Simulation summary

amorphous SiO₂ layer between (110)-oriented tungsten electrodes with an added O coverage of 1.8 nm⁻², interface no. 2 | LAK (remark: one small model of the interface; the same calculation in HSE06 failed its lab check on electron barriers) | Φ_B,p at the metal/oxide interface 3.88 eV
TaN(001)/a-Al₂O₃/TaN(001) stack with 4.8 additional O atoms per nm², interface no. 2 | PBEsol (remark: one small model of the interface; the same calculation in HSE06 failed its lab check on electron barriers) | Φ_B,p at the metal/oxide interface 2.32 eV
stack of monoclinic HfO2(010) between W(110) electrodes, interface no. 2 | HSE06 (remark: one small model of the interface; this method failed its lab check on electron barriers) | Φ_B,p at the metal/oxide interface 3.84 eV
stack of orthorhombic Hf0.5Zr0.5O2 between W(001) electrodes, interface no. 1 | HSE06 (remark: one small model of the interface; this method failed its lab check on electron barriers) | Φ_B,p at the metal/oxide interface 4.48 eV